Computed values

We ran harmonic transition-state theory on r2SCAN+rVV10//rev-vdW-DF2 on cyclo[CCCHCHCHCH]* to CCHCHCHCHC* over Si-terminated Mo₃Si(110) (remark: the same calculation in rev-vdW-DF2 missed its lab check on barriers) and found that its log10 of the forward rate constant in s⁻¹ (200 °C) is -2.9, its log10 of the forward rate constant in s⁻¹ (300 °C) is 0.0, its log10 of the forward rate constant in s⁻¹ (400 °C) is 2.0 and its log10 of the backward rate constant in s⁻¹ (300 °C) is 3.6. When a hydrogen interstitial complexed with gallium replacing silicon in quartz (SiO₂) (P3₂21) (total spin moment of 0 μB in the 0 charge state and 1 μB in the -1 charge state) is calculated with DD-r2SCAN (remark: it has rearranged away from the named sites; one charge is never the lowest (negative U); one vibration describes it poorly; from an extrapolated curve; such barriers missed their lab check, and real ones can be far lower), the classical capture barrier from the configuration-coordinate curves (electron capture at charge 0) is 0.60 eV and the Marcus capture barrier (electron capture at charge 0) is 0.20 eV. We ran LAK on r2SCAN geometries on a Ga atom (bonded to 4 O; 3.52 Å from the defect) at an O vacancy holding one H (charge -1; as H on metal; the missing O was bonded to 1 In, 1 Ga and 1 Zn; nearest metals Ga at 1.8 Å, Zn at 1.9 Å, In at 2.6 Å, Ga at 2.8 Å and Ga at 3.4 Å) in low-density a-InGaZnO₄ model with ρ = 5.53 g·cm⁻³ (remark: such values missed their lab check; a learned potential made the glass; metals trap two of the electrons, and in HSE06 such forms are almost never as stable as charge +1) and found that its quadrupole coupling C_Q of ⁷¹Ga is -14.0 MHz. We ran HSE06 ΔSCF on r2SCAN geometries on a Ga atom (with a share of the trapped electrons; neighbours O at 1.88, 1.91 and 1.91 Å; nearest metal In at 2.60 Å; 4.47 Å from the defect) at interstitial H (charge -1; as a hydroxyl; nearest metals Zn at 2.4 Å, In at 2.7 Å, Ga at 2.7 Å, Zn at 2.7 Å and In at 2.8 Å) in amorphous indium gallium zinc oxide with an atomic ratio of In:Ga:Zn = 1:3:2 (remark: not checked against measurements; a learned potential made the glass; metals trap two of the electrons, and in HSE06 such forms are almost never as stable as charge +1; includes a lasting rearrangement of the glass; without the cell's charged background, about 0.2 eV higher per unit of positive charge) and found that its core-level Ga 2p binding-energy shift (relative to its element's mean in the defect-free film) is -0.77 eV. When a C atom (in C8H23N4Ti; bonded to 3 H and N; one of 6 alike) of reacted Ti(NMe2)4 (split into C8H23N4Ti (on W) and H (on W)) on clean W(110) surface (coverage 0.88 × 10¹⁴ cm⁻²) is calculated with r2SCAN ΔSCF on r2SCAN+rVV10 geometries (remark: not checked against measurements; other products may be lower), the initial-state part of the C 1s shift (relative to C bonded to 3 H and N in gaseous Ti(NMe2)4, after adding the adsorbate-free surface's work function) is 2.10 eV. We ran PBEsol on HSE06 geometries on cobalt replacing hafnium in monoclinic HfO₂ (charge +2, spin 3/2, about C1 symmetry, nucleus: Co with 6 O at 1.84 to 1.97 Å, part of the defect and with the most spin) (remark: a lower, rearranged state exists; the ground state is unsure; another electronic state than HSE06's) and found that its net spin on the atom (in its Voronoi cell) is 1.108 electrons. When a surface Al atom (bonded to 6 Ru and 3 Al, and to S of the adsorbate; level with the adsorbate-free surface's top heavy atom) beside reacted H2S (split into S (on Al and Ru) and 2 × H (on Ru)) on clean RuAl(110) slab (coverage 1.00 × 10¹⁴ cm⁻²) is calculated with r2SCAN+rVV10 (remark: other products may be lower), the shortest bond length Al-Ru is 2.53 Å, the longest bond length Al-Ru is 2.69 Å, the shortest bond length Al-Al is 2.89 Å, the longest bond length Al-Al is 3.00 Å and the bond length Al-S (to the adsorbate) is 2.37 Å. When the reaction cyclo[CCCH(O)CHCH]* + O* → cyclo[CCCCH(O)CH]* + OH* on Ru(10-15) is calculated with optB88-vdW//rev-vdW-DF2 (remark: the same calculation in rev-vdW-DF2 missed its lab check), the activation barrier from the separately adsorbed reactants is 1.85 eV. When lanthanum replacing aluminum in sapphire (Al₂O₃) (charge +1, spin 1/2, about C1 symmetry, nucleus: Al with 6 O at 1.78 to 2.05 Å, 2.01 Å from the atom with the most spin) is calculated with PBEsol on HSE06 geometries, the quadrupole coupling eQVzz/h of ²⁷Al is 5.61 MHz and the net spin on the atom (in its Voronoi cell) is -0.005 electrons. We ran HSE06 ΔSCF on r2SCAN+rVV10 geometries on a surface O atom (bonded to 2 Zr, and to C of the adsorbate; 0.1 Å above the adsorbate-free surface's top heavy atom) beside intact adsorbed hexafluoroacetylacetone (enol) on clean m-ZrO₂(1̄11) (coverage 0.75 × 10¹⁴ cm⁻²) (remark: its lab check passed, but had no case like this; at best metastable, as a reacted form is lower) and found that its core-level O 1s binding energy (from the vacuum level of the adsorbate-free surface, calibrated to one measured line) is 536.62 eV and its core-level O 1s binding-energy shift (relative to the substrate's own line) is 1.44 eV. When the S-decorated Σ3(112)/[11̄0] STGB in fcc-Cu (occupying Cu lattice sites, 6.39 solutes per nm²) is calculated with LAK + Landauer transport (remark: the same calculation in r2SCAN missed its lab check on pure metals' clean boundaries; may not be converged), the specific resistance added to the clean boundary's is 0.583 fΩ m², the specific resistance is 0.692 fΩ m², the mean electron reflection probability is 43.8 % and the Landauer conductance per area is 0.6323 ×10¹⁵ S/m². We ran ωB97M-V//ωB97X-D3(BJ) on the gas-phase ligand exchange NbBr5 + AlH3 → NbHBr4 + AlH2Br (remark: not checked against measurements) and found that its reaction enthalpy at 298 K is -75.7 kJ/mol, its Gibbs energy of reaction at 100 °C and 1 bar is -86.0 kJ/mol, its Gibbs energy of reaction at 200 °C and 1 bar is -88.9 kJ/mol, its Gibbs energy of reaction at 300 °C and 1 bar is -91.8 kJ/mol and its Gibbs energy of reaction at 400 °C and 1 bar is -94.6 kJ/mol. We ran transition-state theory on optB88-vdW//r2SCAN+rVV10 on the reaction C5H14NSi* + H2 → SiMe3(NMe2) + H* at a full inhibitor layer of (dimethylamino)trimethylsilane (bound by SiMe3(NMe2) → SiC5H14N* + ½ H2; 2.0 per nm²) on clean Mo(110) surface (1.54 nm² supercell, gas pressure 10 Pa) (remark: r2SCAN+rVV10 missed its lab check on layers' densities and losses) and found that its Arrhenius activation energy of the reaction from the adsorbed state (250 °C) is 0.18 eV, its log10 of the rate constant of the reaction from the adsorbed state in s⁻¹ (250 °C) is 10.6, its log10 of the reverse rate constant in s⁻¹ (250 °C) is 6.9, its Arrhenius activation energy of desorption of the gaseous product (250 °C) is 1.04 eV, its log10 of the rate constant of desorption of the gaseous product in s⁻¹ (250 °C) is 8.5 and its log10 of the reaction probability per collision (250 °C) is -4.0. When P42/nmc HfO₂ with 50 cation% Zr layered plane by plane into adjacent cation planes normal to the polar phase's c-axis (Hf₁₆Zr₁₆O₆₄ cell at its equilibrium lattice parameters) is calculated with HSE06 hybrid DFT, the theoretical band gap (counting any defect levels) is 5.96 eV. When Ir(EtCp)(chd) adsorbed on Ir(111) (chd: 1,3-cyclohexadiene) is calculated with RPBE//rev-vdW-DF2 (remark: the same calculation in rev-vdW-DF2 missed its lab check), the adsorption energy (negative if bound) is 0.55 eV and the formation energy (against Ir(s), CH4(g) and H2(g)) is 16.42 eV. We ran HISS on beryllium replacing carbon in 4H-SiC (P6₃mc) (at a cubic (k) C lattice site, total spin moment 0 μB in the +4 charge state and 1 μB in the +3 charge state) (remark: it has rearranged away from the named sites; an unsure charge correction; from an extrapolated curve; such barriers missed their lab check, and real ones can be far lower) and found that its classical capture barrier from the configuration-coordinate curves (electron capture at charge +4) is 2.31 eV. We ran ωB97M-V//ωB97X-D3(BJ) on gaseous Ru(OMe)2 (name: dimethoxoruthenium) (remark: not checked against measurements; a ground state's spin is unsure) and found that its adiabatic ionization energy is 7.70 eV. When a hydrogen interstitial complexed with zinc replacing aluminum in wurtzite AlN (P6₃mc) (charge 0, C3v symmetry, local vibrational mode: the only one, mainly a stretch of N-H) is calculated with PBEsol at r2SCAN's lattice, the harmonic wavenumber is 3371 cm-1. When the band of the Sn-H stretch of SnH3 bonded to Si (the higher in wavenumber of 2 such; one mode per cell) at the reacting site after the step SnH4(g) → SnH3* + H* (at the two atoms of one dimer (bare Si and bare Si)) on clean Si(001)-2×1 (2.4 nm² cell) is calculated with rev-vdW-DF2 (remark: the product may have lower forms), the mean length of the stretching bonds is 1.724 Å.